DFT results

| crystal | space group | method | ΔE_f [eV atom⁻¹] |
|---|---|---|---|
| AuTe2I | Pmma, no. 51 | r2SCAN+rVV10 | -0.12 |